formula & symmetry & case & measured & theory & remark & result \\
\hline
MgCuAg & Imma & - & - & WC & - & D(E) averaged from about 0.4 eV below to about 0.4 eV above E_F 0.380 states/eV per atom \\
tetragonal Pb2ZrTiO6 & P4mm & substitutional Bi impurity at the Pb site, substitution level 1/6 & - & DFT-PBEsol & - & substitution energy 1.55 eV \\
orthorhombic Co2Ni2CuPd3 & Pmm2 & - & - & SevenNet-l3i5 (machine-learned potential) & - & elastic Debye temperature θ_D 346.8 K \\
orthorhombic C & Fmmm & sheet, 1 monolayer & - & rVV10 & - & energy of cleavage 0.42 J/m² \\
tetragonal SrCu2Sb2 & P4/nmm & neutral Cu monovacancy (5-fold site), periodic cell with 30 atoms & - & DFT-PBE & - & D(E) averaged from about 0.4 eV below to about 0.4 eV above E_F 0.309 states/eV per atom \\
orthorhombic Co2Cu3(001) & Immm & 18.9 Å thick & - & MACE-MPA-0 (machine-learned potential) & - & specific surface energy 2.85 J/m² \\
trigonal Ta2Mo2SSe7 & P3m1 & - & - & PBE+D3(BJ) & - & formation energy from the elements -0.78 eV atom⁻¹ \\
monoclinic H2YGaO4 & Pm & - & - & DFT (LDA) & - & volume per atom 9.2 Å^3/atom \\
orthorhombic PdAuSn8(010) & C222 & 5.8 Å thick & - & revPBE & - & E_vac − E_F 4.04 eV \\
tetragonal MnFe(110) & P4/mmm & 5.1 Å thick & - & SevenNet-0 (machine-learned potential) & - & specific surface energy 1.72 J/m² \\
Fe2PdCo3Ni3 & P31m & - & - & DFT-PBE & doubtful: it includes the strain energy of another functional's geometry & E_mix (ref. FeCoNi and PdCoNi, both P3m1) -4.661 meV atom⁻¹ \\
monoclinic Bi2SbGaTe6 & Cm & sheet, 1 monolayer & - & rev-vdW-DF2 & - & computed lowest direct band-gap energy E_dir 0.680 eV \\
trigonal Ag3Zn7 & P3m1 & - & - & PET-MAD-S 1.6 (machine-learned potential) & - & formation energy from the elements -0.02 eV atom⁻¹ \\
In2CTe & R3m & (11-20) surface, 3.9 Å film & - & WC & doubtful: it includes the strain energy of another functional's geometry & specific surface energy 0.50 J/m² \\
hexagonal CrSi2(0001) & P6_422 & 10.5 Å thick & CrSi2 (P6222): work function 3.9 eV (approximate mid-value of reported values) & DFT-r2SCAN & - & E_vac − E_F 4.19 eV \\
CoPtNiAl3 & C2/m & - & - & MACE-MPA-0 (machine-learned potential) & - & volume per atom 12.8 Å^3/atom \\
orthorhombic W3Mo & Cmmm & - & - & DFT (LDA) & - & D(E) averaged from about 0.2 eV below to about 0.2 eV above E_F 0.512 states/eV per atom \\
bcc In(110) & - & 15.8 Å thick & In (I4/mmm): work function 4.09 eV (polycrystal, photoelectric effect) & DFT-PBEsol & - & E_vac − E_F 4.00 eV \\
monoclinic Ti4PtNi3Si4 & Pm & neutral Ni monovacancy (site 1 of 3), periodic cell with 24 atoms & - & DFT-PBEsol & - & D(E) averaged from about 0.4 eV below to about 0.4 eV above E_F 0.594 states/eV per atom \\
Ga2AsSb & P3m1 & - & - & PET-OMAD-S (machine-learned potential) & - & formation energy from the elements -0.18 eV atom⁻¹ \\
Co3PtSi4 & R3 & Ni substituting for Si (next to 6 Co, 1 Pt and 6 Si), 25% Ni & - & DFT-PBE & - & D(E) averaged from about 0.4 eV below to about 0.4 eV above E_F 0.903 states/eV per atom; near-E_F spin polarization -23.12 %; total spin magnetic moment of the cell 1.398 μ_B; maximum atom-resolved spin moment 0.397 μ_B \\
orthorhombic HfZrTi2O8 & Cmm2 & neutral interstitial H, periodic cell with 24 atoms & - & PBE+U & doubtful & total spin magnetic moment of the cell 1 μ_B; maximum atom-resolved spin moment 0.553 μ_B \\
hexagonal Co2AsI(11-20) & P-6m2 & 10.8 Å thick & - & DFT-r2SCAN & doubtful: it includes the strain energy of another functional's geometry & specific surface energy 0.45 J/m² \\
rhombohedral In3AlP3As & R3m & neutral P monovacancy, periodic cell with 32 atoms & - & r2SCAN+D3(BJ) & - & maximum atom-resolved spin moment 0.155 μ_B \\
Pt3SSe5 & P31m & sheet, 3 layers & - & DFT-HSE06 & doubtful & electron affinity χ 4.90 eV \\
Ge3N4 & P31c & neutral Cu interstitial, 28-atom cell, N-rich & - & DFT-PBEsol & - & formation energy E_f 3.09 eV \\
trigonal WSi3C4(11-20) & P3m1 & 7.8 Å thick & - & DFT-PBE & - & D(E) averaged from about 0.2 eV below to about 0.2 eV above E_F 0.266 states/eV per atom \\
fluorite-type PtIn2(111) & - & 11.2 Å thick & - & revPBE & doubtful: it includes the strain energy of another functional's geometry & specific surface energy 0.63 J/m² \\
ScGeBiTe4 & - & sheet & - & DFT-r2SCAN & doubtful & ionization potential (IP) 6.02 eV \\
monoclinic GaNbS2Se2 & Pm & sheet, 1 monolayer & - & SevenNet-l3i5+D3(BJ) (machine-learned potential) & - & formation energy from the elements -0.59 eV atom⁻¹ \\
orthorhombic TaNbO5(100) & Pmn2_1 & 7.7 Å thick & - & PBE+rVV10L & doubtful: it includes the strain energy of another functional's geometry & specific surface energy 0.74 J/m² \\
Cu2Sb-type MnAlGe(001) & - & 11.7 Å thick & - & DFT-r2SCAN & doubtful: it includes the strain energy of another functional's geometry & specific surface energy 1.29 J/m² \\